crystal; case; method; remark; result
amorphous ZnSnO3; reaction Sn-O + H2 → Sn-H + H-O of one molecule with one Sn-O bond, at one 1.96 Å bond picked for a low product, with the attacked Sn bonded to 5 O, and the leaving O to 1 Sn and 2 Zn at angles of 110° and 112° to the bond; transition-state theory on r²SCAN+rVV10; "not checked against measurements; a learned potential made the glass; other bonds change too; the search is unsure in glasses with a metal; reducing the cations instead may be far more favourable; the attacked bond doesn't fully break; no tunnelling or back reaction"; "log10 of the rate constant in s⁻¹ from the pre-reaction complex at 400 °C 5.9; log10(r/s⁻¹) for the per-bond rate r at 400 °C and an equilibrium gas pressure of 1 bar -5.6; log10 of the rate constant in s⁻¹ from the pre-reaction complex at 900 °C 8.8; log10(r/s⁻¹) for the per-bond rate r at 900 °C and an equilibrium gas pressure of 1 bar -0.3"
a-Hf2Si2O5N2; reaction Hf-O + H2 → Hf-H + H-O of one molecule with one Hf-O bond, attack on the Hf of an HfO6 unit at one 2.21 Å bond chosen for a low saddle point, leaving O shared by 3 Hf at 99° and 137° to that bond; transition-state theory on r²SCAN+rVV10; "not checked against measurements; a learned potential made the glass; other bonds change too; the search is unsure in glasses with a metal; the attacked bond doesn't fully break; a higher saddle may lie on the way; no tunnelling or back reaction"; "log10 of the rate constant in s⁻¹ from the pre-reaction complex at 400 °C 5.4; log10(r/s⁻¹) for the per-bond rate r at 400 °C and an equilibrium gas pressure of 1 bar 1.0; log10 of the rate constant in s⁻¹ from the pre-reaction complex at 900 °C 8.1; log10(r/s⁻¹) for the per-bond rate r at 900 °C and an equilibrium gas pressure of 1 bar 3.4"
outward diffusion of H at the Al-terminated Al3Ti(110) surface; the most weakly bound atom of an adsorbed layer of 10.0 H atoms/nm² (7 per cell), with the others left on the surface, from its most stable site 2.15 to 5 Å deep to that up to 2.15 Å deep, no tunneling; RPBE + harmonic transition-state theory on rescaled rev-vdW-DF2 geometries and vibrations; not checked against measurements; "common logarithm of the first-order rate constant (s⁻¹) at 200 °C 3.2; common logarithm of the first-order rate constant (s⁻¹) at 300 °C 4.9; common logarithm of the first-order rate constant (s⁻¹) at 400 °C 6.1"
hydrogen ingress at the (10-11) face of ruthenium; without tunnelling corrections, from the most favourable site in the first 2.15 Å below the surface to the most favourable one 2.15–4.3 Å deep, 1.5 H atoms/nm²; RPBE + harmonic transition-state theory on rescaled rev-vdW-DF2 geometries and vibrations; the same calculation in rev-vdW-DF2 missed its lab check; "common logarithm of the first-order rate constant (s⁻¹) at 200 °C 8.5; common logarithm of the first-order rate constant (s⁻¹) at 300 °C 9.3; common logarithm of the first-order rate constant (s⁻¹) at 400 °C 9.8"